Calculated properties

r2SCAN gives Al3As2Sb (P3m1) a C13 of 33.54 GPa, a C33 of 138.1 GPa, a C44 of 34.93 GPa, a polycrystalline Poisson's ratio ν (Hill average) of 0.253, an estimated Vickers hardness (empirical correlation) of 5.996 GPa and a polycrystalline longitudinal sound velocity of 5.545 km s⁻¹.

PBE gives Al$_{2}$CoRh (No. 123) a C13 of 143.5 GPa, a C33 of 277.4 GPa, a C44 of 124.2 GPa, a polycrystalline Poisson's ratio ν (Hill average) of 0.279, a polycrystalline longitudinal sound velocity of 6.670 km s⁻¹ and a transverse sound velocity v$_{t}$ of the polycrystalline aggregate of 3.694 km s⁻¹.